Calculated properties

Task: estimate the r2SCAN+rVV10 result for the etch step (*O)SiF3 + HF(g) + iPrOH(g) → *OH + CH3(CH(CH3)(OH))(g) + SiF4(g) (HF breaking the last Si-O back bond, with iPrOH as the proton's relay; once the site has reacted with 1 HF) on α-quartz SiO2(0001) with 9.7 geminal OH groups per nm² (A = 1.44 nm² per surface cell) (remark: not checked against measurements).
Answer: joint adsorption energy of both molecules prior to reaction, with negative values for bound states -1.50 eV, ΔE (separated reactants → separated products) -0.22 eV, ΔE_rxn (separated reactants → adsorbed products, before desorption) -0.93 eV and desorption energy of the two gaseous products together 0.71 eV